Calculated properties

compound; case; functional; direction-averaged clamped-strain static permittivity; smallest principal component of the clamped static dielectric tensor; median principal value of the static relative permittivity tensor, constant strain; maximum principal static dielectric constant, strain-clamped
HfO2 with the monoclinic P21/c structure, Y acceptors on 6.25% of the cation sublattice, O-site vacancies (1.56%) providing charge compensation; stress-free, Hf30Y2O63 SQS supercell, one configuration; HSE06; 16.9; 14.4; 17.4; 18.7